heideite (FeTi2S4) by DFT-PBE → cell volume per atom 16 Å³ per atom
YThNi4B4C2 [Cmmm] by DFT-r2SCAN → cell volume per atom 11 Å³ per atom